Calculated properties

compound & space group & theory & atomic volume [Å^3/atom] \\
\hline
triclinic Na$_{3}$La$_{9}$Gd$_{4}$Ru$_{4}$I$_{20}$ & P1 & r2SCAN meta-GGA & 38.4 \\